First-principles data

compound	space group	system	method	remark	result	measured
InGa6P7	Imm2	-	HSE	-	computed widest gap in the density of states around E_F 2.167 eV; computed energy of the lowest unoccupied state relative to the highest occupied state 2.167 eV	-
monoclinic ordered In₀.₅Ga₀.₅P	Cm, monoclinic	Inᵢ× center, 32-atom cell, μ_i = μ_i(pure element)	r²SCAN	-	ΔE_f 4.18 eV	-
tetragonal CaYSn₂	P4/mmm, tetragonal	Ge_Sn center, 1/16 substitution	WC	-	D(E) averaged from about 0.4 eV below to about 0.4 eV above E_F 0.599 states/eV per atom	-
GdCr2Si2	I4/mmm	(100) surface, 5.7 Å film	r²SCAN	-	magnetic moment per atom 3.01 Bohr magnetons per atom	-
rhombohedral KAsF₆ (potassium hexafluoroarsenate)	R3̄m, rhombohedral	(112̄0) surface plane, 7.5 Å thick layer	r2SCAN+D3(BJ)-ATM	-	ionization potential (IP) 10.08 eV	-
CdPbAsP	Cc	(010) surface, 12.9 Å film	r2SCANh	-	computed lowest direct bandgap 0.766 eV	-
monoclinic CaAu₃Sn₃	P2₁/m, monoclinic	(010) surface plane, 7.0 Å thick layer	GGA-PBEsol	-	E_vac − E_F 4.09 eV	-
cubic Sc₃SnO	Pm3̄m, cubic	H_O center, 1/8 substitution	r²SCAN	-	ΔE_sub 4.84 eV	-
VNICl₃	-	S_Cl center (site 3 of 3) in a sheet, x_S = 8.33%	GGA-PBEsol	-	total magnetic moment per cell 1 Bohr magnetons; largest local magnetic moment (spin contribution) 0.279 Bohr magnetons	-
orthorhombic NiSeO₃ (nickel selenite)	Pnma, orthorhombic	-	BEEF-vdW	not the ground state	largest local magnetic moment (spin contribution) 1.601 Bohr magnetons	ordered moment 2.11 μB (perovskite, for Ni, 2.3 K, neutron powder diffraction)
monoclinic Ba₂Pd₆BSb	C2/m, monoclinic	v_Ba× center, 30-atom host supercell	MS0	-	D(E) averaged from about 0.4 eV below to about 0.4 eV above E_F 0.495 states/eV per atom	-
monoclinic CsAuF₄ (cesium tetrafluoroaurate)	C2/m, monoclinic	Co_Au center (site 2 of 2), 1/4 substitution	r²SCAN	-	total magnetic moment per cell 4 Bohr magnetons; largest local magnetic moment (spin contribution) 3.094 Bohr magnetons	-
cubic ZrRhCuIn	F4̄3m, cubic	-	LDA	-	D(E) averaged from about 0.2 eV below to about 0.2 eV above E_F 0.727 states/eV per atom; mean magnitude of the group velocity on the Fermi surface 3.510 10⁵ m/s	-
monoclinic Nb₂O₅ (niobium pentoxide)	C2/m, monoclinic	-	WC	doubtful: a label or description may not fit the structure that was computed	computed widest gap in the density of states around E_F 2.580 eV; computed energy of the lowest unoccupied state relative to the highest occupied state 2.580 eV	Nb2O5 (phase not stated): band gap 3.4 eV (n-type)
tetragonal MoCr₄	I4/m, tetragonal	v_Cr× center, 25-atom host supercell, Mo-rich regime	HSE	doubtful: it includes the strain energy of another functional's geometry	ΔE_f 3.69 eV	-
hexagonal LaCoZn	P6̄2m, hexagonal	-	r²SCAN	-	volume per atom 19.1 Å3/atom	-